DFT results

Task: estimate the r²SCAN + Kubo-Greenwood on PBEsol geometries result for randomly placed Co atoms on Si sites in CoSi2 [Fm-3m] (12.1 per 100 lattice sites, or 18% of the Si sites, begun with parallel moments, atoms at rest, averaged over directions) (remark: this functional tends to overestimate metals' moments).
Answer: residual electrical resistivity of the up-spin subband alone (initial moments taken as spin up) 200 μΩ·cm and spin-resolved residual resistivity for spin opposite to the starting magnetization 680 μΩ·cm

Q: What does PBEsol + Kubo-Greenwood give for randomly located zirconium vacancy defects (V_Zr) in Al3Zr4 [No. 191] (11% Zr-site defects, equivalent to 6.2 in every 100 lattice sites, spins initialized ferromagnetically, lattice vibrations neglected, direction-averaged) (remark: many defects may have changed form on relaxing; relaxed without spin)?
A: The residual electrical resistivity of the up-spin subband alone (initial moments taken as spin up) is 240 μΩ·cm and the spin-resolved residual resistivity for spin opposite to the starting magnetization is 240 μΩ·cm.